Relaxed structures from a DFT study of interstitial O near the interface of amorphous ZrO2 on amorphous SiO2

They can include metastable forms and reference structures, such as a clean host or a free molecule. Learned potentials proposed many of the starting structures, and made any amorphous part.

A periodic cell (O151Si35Zr40, charge +1, net moment 1 μB), relaxed in HSE06:
226
Lattice="11 0 0 0 11 0 0 0 24.5741" pbc="T T T"
O 7.039 3.709 0.094
Zr 8.04 7.388 0.107
Si 8.003 2.4 0.199
Zr 3.286 10.773 0.283
O 0.756 8.711 0.478
O 1.203 3.305 0.585
Zr 4.329 7.593 0.945
O 7.058 1.277 0.956
O 9.314 2.845 1.087
Zr 10.63 4.697 1.169
O 6.234 8.028 1.234
O 1.586 0.284 1.324
Zr 10.789 10.329 1.271
O 9.034 8.755 1.393
O 8.732 5.899 1.514
Zr 7.273 10.114 1.49
O 3.971 0.886 1.934
O 9.073 0.169 2.005
O 3.388 9.27 1.967
Zr 2.237 2.144 2.112
O 0.65 5.926 2.345
O 4.189 3.368 2.547
O 3.448 6.699 2.546
Zr 5.676 1.965 2.749
O 0.227 1.608 3.027
O 7.394 3.037 3.003
O 0.212 9.117 2.972
O 5.852 10.804 2.971
Zr 9.289 1.95 3.089
O 9.831 4.176 3.244
Zr 7.885 5.005 3.184
Zr 1.68 7.685 3.308
O 7.553 9.133 3.301
Zr 9.357 8.275 3.411
O 1.672 3.586 3.472
Zr 3.726 10.483 3.567
Zr 3.94 5.035 3.727
O 5.95 5.466 3.678
O 2.552 1.037 4
O 8.193 0.638 4.369
Zr 0.378 5.049 4.39
O 8.336 6.657 4.358
O 10.925 7.155 4.49
O 2.727 8.809 4.598
O 5.345 1.707 4.684
O 2.198 6.016 4.693
Zr 6.708 10.064 4.878
Zr 1.125 2.036 5.044
O 9.979 2.367 5.232
O 9.244 9.124 5.311
O 4.727 10.162 5.27
O 3.87 3.881 5.425
O 7.637 4.391 5.477
O 6.188 8.158 5.524
O 0.252 0.181 5.744
Zr 6.549 6.181 5.701
O 4.498 6.283 5.675
O 1.253 3.9 5.89
Zr 9.187 0.433 6.023
O 10.178 5.336 6.101
Zr 4.178 8.36 6.229
Zr 9.796 7.357 6.306
Zr 4.462 2.184 6.419
O 2.405 1.596 6.717
Zr 9.062 3.677 6.653
Zr 2.755 5.172 6.685
O 7.337 10.703 6.714
O 8.036 6.649 7.121
O 0.498 8.107 7.193
Zr 0.987 10.099 7.216
O 8.472 1.823 7.275
O 2.862 9.766 7.425
O 3.152 7.037 7.548
O 4.922 0.567 7.666
O 5.947 2.877 7.655
O 9.054 8.914 7.944
O 9.678 10.062 7.877
O 3.418 3.646 8.04
O 5.115 8.712 7.998
O 0.067 3.079 8.145
O 1.261 5.526 8.132
Zr 6.809 0.989 8.326
O 5.803 5.736 8.256
O 0.67 0.456 8.65
Zr 1.834 2.241 8.603
O 8.822 4.227 8.602
Zr 1.671 7.413 8.915
Zr 7.797 6.011 9.064
Zr 4.101 10.329 9.103
Zr 5.129 3.986 9.34
Zr 10.849 4.631 9.38
O 9.8 6.489 9.392
Zr 4.913 7.341 9.456
O 3.248 1.194 9.651
O 3.197 8.505 9.747
O 0.42 8.935 9.741
O 6.146 10.426 9.692
O 8.505 1.086 9.774
O 6.946 7.58 9.932
Zr 10.173 10.817 10.013
O 5.993 2.175 10.121
O 3.769 5.788 10.056
O 6.892 4.597 10.319
O 1.398 3.537 10.448
O 1.083 6.253 10.619
Zr 7.985 2.891 10.72
O 9.099 9.271 10.876
O 9.849 3.676 11.033
O 4.013 3.621 11.112
Zr 10.425 7.635 11.074
Zr 7.076 9.333 11.143
O 10.965 0.866 11.348
O 5.124 8.313 11.43
O 3.942 10.565 11.42
Zr 4.176 1.656 11.558
Zr 2.626 5.067 11.595
Zr 0.278 2.663 12.105
O 8.971 6.615 12.066
O 7.334 10.88 12.295
Si 4.21 9.286 12.37
O 2.392 1.921 12.542
O 7.882 2.399 12.583
O 0.4 7.798 12.745
O 5.451 1.571 13.027
Si 7.009 1.169 13.202
O 1.007 4.351 13.187
O 3.508 5.879 13.172
O 7.276 8.189 13.153
O 2.949 8.694 13.182
Si 8.406 7.035 13.496
O 5.242 9.72 13.571
Si 1.861 1.431 14.032
O 0.329 1.895 13.952
O 2.008 10.86 14.145
O 7.72 5.85 14.341
Si 0.082 7.591 14.306
Si 6.185 8.649 14.322
O 9.651 4.164 14.486
O 9.479 7.788 14.453
Si 2.327 9.356 14.543
Si 4.335 6.028 14.552
O 5.37 7.296 14.579
O 7.43 0.883 14.729
Si 0.243 4.574 14.652
O 5.072 4.599 14.786
O 0.444 6.149 14.893
O 2.789 2.163 15.102
O 0.978 8.672 15.084
Si 8.397 4.767 15.345
O 7.064 9.364 15.472
O 3.396 9.317 15.749
O 7.22 3.804 15.932
O 3.49 6.293 15.925
Si 7.656 10.84 15.923
O 0.706 3.875 16.027
Si 5.604 3.904 16.156
O 9.196 10.924 16.439
O 4.941 2.454 16.465
Si 3.394 2.002 16.59
O 9.094 5.484 16.608
O 3.1 0.514 17.108
O 0.297 1.438 17.052
O 6.804 0.266 17.216
Si 3.359 9.943 17.239
Si 0.894 2.944 17.329
O 5.074 4.823 17.398
Si 4.217 6.21 17.381
Si 9.996 0.664 17.649
O 2.496 2.92 17.578
O 5.337 7.347 17.637
O 4.76 9.828 17.952
Si 8.924 5.727 18.186
O 2.358 9.083 18.165
O 9.145 1.811 18.445
Si 6.17 10.379 18.385
O 3.111 6.497 18.526
O 7.616 6.553 18.474
O 0.164 3.462 18.683
O 10.19 6.557 18.715
O 7.025 9.051 18.74
Si 6.44 7.541 18.802
O 10.357 10.577 18.794
O 8.72 4.335 18.963
Si 2.597 7.88 19.233
Si 9.689 3.102 19.27
O 6.005 0.288 19.685
O 1.217 7.577 19.939
Si 10.674 7.234 20.086
O 5.889 7.165 20.28
Si 9.9 10.214 20.307
O 3.618 8.377 20.405
O 9.894 8.609 20.445
O 8.429 10.77 20.666
Si 7.02 0.513 20.897
O 9.665 2.874 20.888
O 7.201 2.098 21.036
O 10.469 6.178 21.307
Si 4.704 7.572 21.299
O 10.937 10.921 21.342
Si 8.357 2.864 21.849
O 3.942 6.287 21.921
O 7.806 4.332 22.224
O 6.305 10.965 22.227
O 5.37 8.506 22.47
Si 0.452 0.355 22.798
O 1.025 1.886 22.809
Si 10.682 6.62 22.849
O 1.058 7.532 22.773
O 5.199 4.232 22.895
O 2.602 4.122 23.009
Si 3.879 5.155 23.089
O 1.741 10.302 23.143
Si 6.096 9.745 23.224
O 8.549 2.074 23.27
O 9.44 7.494 23.34
Si 6.687 4.631 23.363
Si 1.974 2.823 23.749
Si 1.604 8.697 23.708
O 6.78 6.163 23.779
O 10.8 5.407 23.927
O 10.447 0.055 23.998
O 7.475 9.366 23.997
O 3.174 8.639 24.108
O 3.081 1.822 24.39
O 3.926 5.934 24.502
O 5.241 10.285 24.513

A periodic cell (O151Si35Zr40, charge +1, net moment 1 μB), relaxed in HSE06:
226
Lattice="11 0 0 0 11 0 0 0 24.5741" pbc="T T T"
O 7.072 3.689 0.097
Zr 8.053 7.364 0.117
Si 8.04 2.382 0.198
Zr 3.316 10.759 0.279
O 0.776 8.736 0.53
O 1.217 3.295 0.591
O 7.093 1.248 0.924
Zr 4.337 7.584 0.924
O 9.331 2.812 1.12
Zr 10.639 4.655 1.189
O 6.241 8.019 1.184
O 1.633 0.269 1.34
Zr 10.814 10.362 1.349
O 9.059 8.757 1.374
Zr 7.282 10.101 1.437
O 8.738 5.925 1.588
O 4.016 0.878 1.926
O 3.454 9.281 1.952
O 9.045 0.129 2.088
Zr 2.265 2.125 2.108
O 0.649 5.896 2.352
O 4.19 3.372 2.544
O 3.457 6.696 2.532
Zr 5.682 1.961 2.754
O 0.202 1.532 3.007
O 7.408 3.003 3.029
O 0.206 9.087 3.003
O 5.92 10.787 2.955
Zr 9.276 1.899 3.149
Zr 7.899 4.983 3.24
O 7.513 8.989 3.228
O 9.834 4.132 3.277
Zr 1.698 7.659 3.321
Zr 9.367 8.206 3.376
O 1.635 3.531 3.472
Zr 3.779 10.474 3.566
Zr 3.969 5.045 3.728
O 5.967 5.458 3.71
O 2.575 1.021 3.976
Zr 0.381 5.017 4.403
O 8.364 6.62 4.415
O 8.152 0.55 4.488
O 10.925 7.123 4.495
O 2.773 8.799 4.567
O 5.299 1.706 4.662
O 2.203 6.004 4.67
Zr 6.817 9.947 4.777
Zr 1.176 2.022 5.045
O 4.839 10.105 5.218
O 10.006 2.3 5.281
O 9.179 9.098 5.283
O 3.883 3.891 5.412
O 7.63 4.355 5.506
O 6.243 8.106 5.576
O 0.35 0.153 5.68
O 4.491 6.287 5.681
Zr 6.54 6.142 5.78
O 1.265 3.896 5.892
Zr 9.329 0.367 6.097
O 10.157 5.286 6.103
Zr 4.196 8.368 6.233
Zr 9.784 7.297 6.283
Zr 4.476 2.203 6.432
O 2.46 1.639 6.705
Zr 9.032 3.604 6.681
Zr 2.767 5.171 6.689
O 7.384 10.38 6.984
O 8.263 1.748 7.143
O 8.067 6.622 7.156
O 0.434 8.08 7.2
Zr 0.954 10.096 7.239
O 2.888 9.737 7.354
O 4.996 0.546 7.585
O 3.153 7.035 7.555
O 5.906 2.931 7.727
O 7.757 9.331 7.698
O 9.948 10.459 7.809
O 3.424 3.699 8.041
O 5.115 8.74 8.011
O 1.246 5.51 8.112
O 0.052 2.99 8.156
O 5.81 5.761 8.249
Zr 6.736 1.119 8.489
Zr 1.874 2.237 8.645
O 8.804 4.181 8.617
O 1.099 0.36 8.798
Zr 1.652 7.396 8.904
Zr 4.021 10.358 9.049
Zr 7.797 6.019 9.106
Zr 5.101 4.036 9.389
Zr 10.855 4.608 9.359
O 9.801 6.468 9.381
Zr 4.894 7.373 9.463
O 3.471 1.332 9.614
O 3.171 8.527 9.726
O 0.412 8.908 9.715
O 8.478 1.163 9.754
O 6.039 10.504 9.76
Zr 10.182 10.773 9.826
O 6.931 7.6 9.929
O 3.779 5.794 10.068
O 6.039 2.238 10.171
O 1.421 3.533 10.419
O 6.89 4.636 10.352
O 1.078 6.251 10.608
Zr 8.039 2.945 10.743
O 9.082 9.288 10.766
O 9.884 3.747 11.048
Zr 10.406 7.647 11.049
Zr 7.064 9.371 11.115
O 10.921 0.947 11.161
O 4.02 3.646 11.176
O 5.1 8.354 11.413
O 3.836 10.588 11.427
Zr 4.201 1.658 11.575
Zr 2.607 5.07 11.62
O 8.938 6.639 12.032
Zr 0.281 2.62 12.07
O 7.387 10.877 12.302
Si 4.172 9.311 12.356
O 2.388 1.903 12.525
O 7.955 2.399 12.595
O 0.377 7.814 12.722
O 5.511 1.575 13.016
O 7.254 8.205 13.125
Si 7.069 1.174 13.199
O 1.017 4.342 13.17
O 3.489 5.9 13.18
O 2.942 8.679 13.19
Si 8.382 7.05 13.47
O 5.222 9.747 13.548
O 0.318 1.856 13.915
Si 1.857 1.417 14.014
O 2.019 10.851 14.149
O 7.71 5.859 14.318
Si 0.064 7.597 14.283
Si 6.167 8.673 14.294
O 9.46 7.794 14.428
O 9.645 4.176 14.469
Si 2.319 9.344 14.547
Si 0.239 4.576 14.623
Si 4.329 6.049 14.551
O 5.359 7.319 14.567
O 7.477 0.891 14.73
O 5.068 4.62 14.778
O 0.434 6.153 14.862
O 2.777 2.163 15.083
O 0.958 8.671 15.073
Si 8.393 4.783 15.328
O 7.054 9.374 15.447
O 3.379 9.301 15.761
O 7.217 3.819 15.918
O 3.491 6.307 15.928
Si 7.662 10.836 15.919
O 0.696 3.869 15.997
Si 5.6 3.916 16.143
O 4.933 2.466 16.442
O 9.192 10.888 16.469
Si 3.388 2.006 16.569
O 9.087 5.505 16.592
O 0.288 1.433 17.039
O 3.104 0.517 17.092
O 6.784 0.27 17.192
Si 3.349 9.945 17.243
Si 0.884 2.942 17.303
O 5.073 4.827 17.393
Si 4.224 6.218 17.38
O 2.485 2.921 17.555
O 5.355 7.347 17.627
Si 10 0.652 17.658
O 4.748 9.828 17.961
Si 8.932 5.73 18.175
O 2.349 9.096 18.183
O 9.139 1.801 18.441
Si 6.162 10.391 18.372
O 3.123 6.512 18.527
O 7.644 6.58 18.482
O 0.152 3.465 18.654
O 10.211 6.531 18.723
O 7.022 9.067 18.733
Si 6.452 7.553 18.795
O 10.385 10.59 18.82
O 8.707 4.331 18.935
Si 9.682 3.102 19.25
Si 2.6 7.886 19.242
O 6.009 0.315 19.664
O 1.226 7.57 19.956
Si 10.684 7.218 20.094
O 5.897 7.169 20.27
Si 9.902 10.203 20.32
O 3.623 8.374 20.417
O 9.899 8.596 20.44
O 8.423 10.752 20.652
Si 7.022 0.506 20.884
O 9.671 2.881 20.868
O 7.213 2.084 21.057
O 10.487 6.166 21.321
Si 4.71 7.555 21.294
O 10.903 10.902 21.395
Si 8.377 2.859 21.846
O 3.96 6.256 21.902
O 7.814 4.322 22.221
O 6.295 10.934 22.198
O 5.374 8.471 22.481
Si 0.437 0.347 22.84
O 1.02 1.875 22.826
O 1.053 7.517 22.824
O 5.21 4.208 22.91
Si 10.679 6.602 22.867
O 2.609 4.105 23.002
Si 3.889 5.135 23.081
Si 6.111 9.72 23.205
O 1.729 10.295 23.165
O 8.603 2.081 23.269
O 9.435 7.483 23.336
Si 6.702 4.607 23.369
Si 1.595 8.698 23.743
Si 1.981 2.812 23.751
O 6.796 6.136 23.794
O 10.771 5.388 23.952
O 7.498 9.35 23.968
O 10.456 0.068 24.069
O 3.176 8.638 24.107
O 3.092 1.814 24.394
O 3.925 5.924 24.487
O 5.272 10.276 24.499

A periodic cell (O151Si35Zr40), relaxed in HSE06:
226
Lattice="11 0 0 0 11 0 0 0 24.5741" pbc="T T T"
O 7.014 3.702 0.083
Zr 8.023 7.382 0.133
Si 7.982 2.395 0.205
Zr 3.28 10.79 0.259
O 0.731 8.744 0.519
O 1.182 3.29 0.574
Zr 4.31 7.612 0.921
O 7.03 1.28 0.955
O 9.287 2.832 1.095
Zr 10.593 4.668 1.183
O 6.219 8.032 1.222
O 1.595 0.295 1.31
Zr 10.779 10.387 1.338
O 9.007 8.755 1.41
O 8.702 5.898 1.54
Zr 7.252 10.12 1.506
O 3.962 0.915 1.91
O 3.41 9.299 1.928
O 9.023 0.165 2.032
Zr 2.214 2.144 2.115
O 0.643 5.898 2.322
O 3.436 6.72 2.515
O 4.165 3.4 2.557
Zr 5.654 1.988 2.754
O 0.178 1.542 2.986
O 7.375 3.05 3.025
O 0.189 9.137 2.993
O 5.842 10.829 2.968
Zr 9.253 1.927 3.154
Zr 7.873 5.023 3.238
O 9.808 4.168 3.255
Zr 1.65 7.676 3.283
O 7.518 9.137 3.324
Zr 9.328 8.297 3.435
O 1.588 3.541 3.466
Zr 3.726 10.494 3.544
Zr 3.973 5.089 3.729
O 5.954 5.514 3.694
O 2.544 1.047 3.98
O 8.194 0.619 4.426
Zr 0.376 5.033 4.383
O 8.341 6.674 4.4
O 10.916 7.14 4.451
O 2.731 8.806 4.536
O 5.33 1.718 4.681
O 2.193 6.022 4.66
Zr 6.713 10.104 4.907
Zr 1.128 2.038 5.058
O 4.715 10.174 5.246
O 9.983 2.387 5.262
O 9.242 9.102 5.347
O 3.862 3.893 5.394
O 7.606 4.436 5.513
O 6.177 8.175 5.544
O 0.265 0.207 5.662
O 4.48 6.3 5.654
Zr 6.538 6.223 5.801
O 1.251 3.918 5.889
O 10.162 5.33 6.076
Zr 9.2 0.418 6.164
Zr 4.143 8.388 6.2
Zr 9.809 7.333 6.279
Zr 4.444 2.206 6.423
O 2.41 1.651 6.718
Zr 9.038 3.682 6.651
Zr 2.769 5.163 6.675
O 7.321 10.682 6.773
O 0.475 8.082 7.15
O 8.072 6.779 7.175
Zr 0.881 10.118 7.169
O 8.375 1.882 7.265
O 2.809 9.679 7.359
O 4.886 0.564 7.617
O 3.236 7.005 7.593
O 5.918 2.88 7.677
O 9.917 10.406 7.831
O 3.43 3.69 8.035
O 5.091 8.794 7.956
O 1.248 5.548 8.07
O 0.086 3.031 8.202
O 5.865 5.769 8.174
Zr 6.77 0.991 8.343
O 8.857 4.283 8.585
Zr 1.861 2.242 8.674
O 1.108 0.34 8.753
Zr 1.655 7.446 8.836
Zr 3.95 10.373 9.022
Zr 7.847 6.083 9.118
Zr 4.881 7.375 9.347
Zr 5.163 4.002 9.352
Zr 10.88 4.67 9.362
O 9.848 6.536 9.375
O 8.481 1.101 9.744
O 3.426 1.334 9.665
O 3.177 8.522 9.72
O 0.439 8.911 9.692
O 5.992 10.478 9.733
Zr 10.276 10.811 9.836
O 6.889 7.659 9.876
O 6.05 2.228 10.142
O 3.852 5.779 10.055
O 6.927 4.637 10.289
O 1.454 3.644 10.469
O 8.925 9.173 10.534
O 1.141 6.3 10.55
Zr 8.058 2.896 10.658
O 0.053 1.172 10.976
O 9.871 3.806 11.034
Zr 10.521 7.654 11.092
Zr 6.872 9.361 11.135
O 4.065 3.653 11.164
O 5.037 8.3 11.406
O 3.841 10.584 11.444
Zr 4.226 1.676 11.572
Zr 2.681 5.115 11.567
O 9.808 9.638 11.604
O 8.93 6.66 11.931
Zr 0.283 2.732 12.084
Si 4.125 9.283 12.344
O 7.398 10.846 12.271
O 2.423 1.951 12.549
O 8.01 2.367 12.529
O 0.49 7.457 12.786
O 5.557 1.568 13.006
O 7.24 8.16 13.096
Si 7.115 1.161 13.155
O 3.506 5.899 13.202
O 2.895 8.666 13.176
O 0.987 4.364 13.292
Si 8.38 7.003 13.385
O 5.224 9.693 13.51
O 0.3 1.825 13.878
Si 1.845 1.42 13.995
O 2.02 10.85 14.123
O 7.7 5.791 14.204
Si 0.07 7.486 14.326
Si 6.179 8.636 14.275
O 9.463 7.713 14.361
Si 2.265 9.337 14.524
O 9.642 4.173 14.613
Si 4.334 6.033 14.573
O 5.376 7.294 14.596
O 7.526 0.877 14.693
Si 0.24 4.561 14.747
O 5.055 4.597 14.8
O 0.888 8.683 15.023
O 2.733 2.13 15.121
O 0.413 6.126 15.102
Si 8.342 4.819 15.341
O 7.073 9.359 15.405
O 3.32 9.256 15.74
O 7.203 3.813 15.929
Si 7.681 10.817 15.88
O 3.531 6.301 15.975
O 0.689 3.805 16.099
Si 5.589 3.875 16.152
O 4.944 2.411 16.414
O 9.204 10.851 16.451
Si 3.403 1.957 16.574
O 8.866 5.695 16.595
O 3.179 0.465 17.104
O 0.324 1.348 17.073
O 6.786 0.229 17.154
Si 3.366 9.887 17.222
Si 0.918 2.852 17.372
O 5.041 4.739 17.426
Si 4.29 6.184 17.413
O 2.521 2.842 17.605
O 5.525 7.208 17.623
Si 10.012 0.583 17.657
O 4.795 9.684 17.876
Si 8.927 5.725 18.199
O 2.357 9.094 18.198
Si 6.178 10.317 18.32
O 9.155 1.723 18.451
O 3.228 6.557 18.572
O 0.205 3.337 18.746
O 10.266 6.464 18.697
O 7.078 9.024 18.693
O 8.763 4.245 18.796
O 7.728 6.529 18.839
O 10.373 10.503 18.807
Si 6.505 7.517 18.867
Si 9.691 3.031 19.253
Si 2.614 7.9 19.271
O 5.987 0.226 19.621
O 1.236 7.522 19.94
Si 10.693 7.173 20.08
O 5.833 7.246 20.308
Si 9.882 10.153 20.313
O 9.901 8.546 20.43
O 3.571 8.437 20.478
O 8.397 10.697 20.633
Si 6.99 0.448 20.851
O 9.601 2.869 20.871
O 7.168 2.031 21.011
O 10.475 6.141 21.317
Si 4.654 7.596 21.344
O 10.871 10.889 21.372
Si 8.295 2.831 21.835
O 3.897 6.281 21.905
O 7.728 4.297 22.187
O 6.26 10.895 22.169
O 5.335 8.465 22.55
Si 0.4 0.351 22.821
O 0.972 1.885 22.798
O 1.007 7.539 22.807
O 5.155 4.236 22.902
Si 10.644 6.607 22.861
O 2.556 4.125 22.991
Si 3.832 5.157 23.084
O 1.693 10.306 23.147
Si 6.088 9.729 23.237
O 8.507 2.064 23.263
O 9.392 7.48 23.325
Si 6.65 4.624 23.361
Si 1.938 2.817 23.731
Si 1.556 8.712 23.737
O 6.771 6.152 23.78
O 10.75 5.395 23.939
O 10.415 0.07 24.041
O 7.471 9.371 23.998
O 3.135 8.653 24.095
O 3.067 1.817 24.329
O 3.881 5.947 24.486
O 5.236 10.301 24.507

A periodic cell (O151Si35Zr40), relaxed in HSE06:
226
Lattice="11 0 0 0 11 0 0 0 24.5741" pbc="T T T"
O 7.06 3.735 0.089
Zr 8.041 7.407 0.108
Si 8.025 2.424 0.206
Zr 3.283 10.791 0.312
O 0.756 8.725 0.468
O 1.21 3.339 0.587
O 7.074 1.294 0.937
Zr 4.319 7.606 0.979
O 9.328 2.876 1.097
Zr 10.637 4.732 1.206
O 6.227 8.028 1.224
O 1.575 0.312 1.33
Zr 10.792 10.335 1.268
O 9.043 8.776 1.387
O 8.729 5.901 1.477
Zr 7.298 10.149 1.492
O 3.978 0.903 1.936
O 9.097 0.204 2.007
O 3.401 9.302 1.99
Zr 2.255 2.192 2.121
O 0.608 5.997 2.385
O 4.187 3.375 2.52
O 3.42 6.727 2.572
Zr 5.682 1.983 2.753
O 0.257 1.719 3.026
O 7.406 3.034 2.988
O 0.214 9.14 2.969
O 5.878 10.838 2.964
Zr 9.304 1.984 3.118
Zr 7.853 5.017 3.145
O 9.824 4.224 3.257
O 7.559 9.15 3.279
Zr 1.673 7.727 3.365
Zr 9.362 8.28 3.427
O 1.741 3.689 3.466
O 5.912 5.448 3.633
Zr 3.74 10.525 3.589
Zr 3.876 5.022 3.726
O 2.563 1.086 3.989
O 8.289 6.665 4.29
O 8.221 0.66 4.376
Zr 0.333 5.136 4.449
O 10.915 7.224 4.553
O 2.694 8.891 4.641
O 5.328 1.729 4.677
O 2.181 6.066 4.731
Zr 6.754 10.085 4.873
Zr 1.138 2.107 5.034
O 9.987 2.43 5.233
O 9.213 9.16 5.279
O 4.764 10.169 5.257
O 3.862 3.901 5.431
O 7.619 4.405 5.431
O 6.216 8.18 5.514
O 0.27 0.251 5.636
Zr 6.555 6.206 5.648
O 4.509 6.307 5.672
O 1.236 3.957 5.896
Zr 9.215 0.47 6.063
O 10.148 5.413 6.151
Zr 4.211 8.379 6.254
Zr 4.465 2.203 6.438
Zr 9.76 7.505 6.439
Zr 9.043 3.73 6.627
O 2.416 1.612 6.689
Zr 2.766 5.19 6.712
O 7.347 10.732 6.711
O 7.995 6.632 7.132
Zr 1.058 10.133 7.059
O 0.595 8.139 7.187
O 8.454 1.873 7.259
O 2.929 9.762 7.407
O 4.918 0.567 7.649
O 3.195 7.031 7.589
O 5.946 2.878 7.678
O 9.876 10.137 7.721
O 9.142 8.924 7.929
O 3.422 3.642 8.041
O 5.147 8.695 8.008
O 0.088 3.051 8.138
O 1.267 5.537 8.138
Zr 6.816 0.968 8.305
O 5.773 5.711 8.315
O 0.829 0.385 8.592
Zr 1.839 2.203 8.615
O 8.83 4.212 8.594
Zr 1.67 7.425 8.921
Zr 7.785 5.984 9.069
Zr 4.096 10.331 9.095
Zr 5.124 3.97 9.371
Zr 10.853 4.611 9.368
O 9.784 6.445 9.425
Zr 4.901 7.326 9.467
O 8.472 1.009 9.722
O 3.302 1.209 9.659
O 6.127 10.411 9.686
O 3.196 8.515 9.753
O 0.419 8.882 9.814
Zr 10.182 10.655 9.832
O 6.936 7.545 9.958
O 5.984 2.15 10.15
O 3.755 5.781 10.095
O 6.915 4.544 10.322
O 1.414 3.509 10.43
O 1.071 6.222 10.624
Zr 8.009 2.825 10.679
O 9.103 9.242 10.916
O 9.863 3.629 11.006
O 10.954 0.849 11.115
O 4.007 3.609 11.148
Zr 10.405 7.589 11.096
Zr 7.084 9.32 11.111
O 5.126 8.309 11.447
O 3.937 10.561 11.441
Zr 4.215 1.643 11.559
Zr 2.593 5.042 11.6
Zr 0.281 2.552 12.025
O 8.96 6.572 12.113
O 7.285 10.841 12.305
Si 4.208 9.279 12.379
O 2.389 1.851 12.521
O 7.924 2.339 12.552
O 0.405 7.754 12.76
O 5.47 1.587 13.059
Si 7.019 1.149 13.197
O 0.963 4.283 13.157
O 3.463 5.859 13.193
O 7.267 8.175 13.169
O 2.949 8.668 13.188
Si 8.395 7.027 13.527
O 5.215 9.712 13.605
O 0.299 1.8 13.883
Si 1.841 1.377 14.003
O 1.992 10.813 14.181
Si 0.079 7.546 14.313
Si 6.167 8.633 14.323
O 7.701 5.859 14.395
O 9.604 4.126 14.488
O 9.48 7.778 14.476
Si 0.203 4.518 14.609
Si 4.309 6.017 14.553
O 5.347 7.28 14.58
Si 2.33 9.308 14.556
O 7.456 0.862 14.724
O 5.053 4.592 14.791
O 0.412 6.088 14.88
O 2.748 2.134 15.082
O 0.997 8.6 15.107
Si 8.378 4.748 15.364
O 7.045 9.341 15.484
O 3.4 9.281 15.767
O 7.195 3.788 15.949
O 3.472 6.28 15.935
Si 7.641 10.816 15.92
O 0.671 3.813 15.983
Si 5.579 3.893 16.158
O 4.907 2.445 16.454
O 9.171 10.883 16.467
Si 3.363 1.982 16.565
O 9.092 5.443 16.632
O 3.087 0.495 17.095
O 0.274 1.405 17.052
O 6.769 0.26 17.197
Si 3.349 9.926 17.245
Si 0.864 2.916 17.301
O 5.057 4.811 17.406
Si 4.206 6.201 17.384
O 2.465 2.898 17.556
O 5.325 7.343 17.632
Si 9.977 0.636 17.66
O 4.736 9.828 17.994
Si 8.906 5.706 18.202
O 2.342 9.072 18.172
Si 6.161 10.379 18.383
O 9.129 1.788 18.454
O 3.11 6.49 18.538
O 7.597 6.539 18.472
O 0.137 3.453 18.652
O 10.164 6.541 18.743
O 7.021 9.048 18.723
Si 6.43 7.541 18.795
O 10.354 10.56 18.808
O 8.694 4.317 18.984
Si 2.588 7.872 19.241
Si 9.676 3.086 19.268
O 6.026 0.293 19.681
O 1.207 7.556 19.936
Si 10.666 7.22 20.107
O 5.879 7.179 20.276
Si 9.908 10.207 20.326
O 3.602 8.376 20.414
O 9.898 8.603 20.467
O 8.436 10.76 20.686
Si 7.032 0.515 20.902
O 9.68 2.868 20.887
O 7.221 2.098 21.037
O 10.473 6.173 21.333
Si 4.701 7.585 21.306
O 10.952 10.927 21.342
Si 8.373 2.869 21.852
O 3.95 6.298 21.934
O 7.813 4.338 22.208
O 6.301 10.98 22.227
O 5.369 8.53 22.462
Si 0.464 0.367 22.802
O 1.032 1.901 22.813
O 1.068 7.553 22.765
O 5.211 4.245 22.9
Si 10.693 6.638 22.871
O 2.614 4.136 23.011
Si 3.891 5.167 23.106
O 1.755 10.316 23.143
Si 6.09 9.764 23.231
O 8.572 2.095 23.276
O 9.448 7.518 23.344
Si 6.703 4.649 23.354
O 6.798 6.185 23.745
Si 1.616 8.713 23.709
Si 1.977 2.843 23.758
O 10.449 0.062 23.989
O 10.823 5.438 23.954
O 7.472 9.386 23.996
O 3.18 8.648 24.126
O 3.084 1.842 24.397
O 3.938 5.944 24.519
O 5.234 10.31 24.509
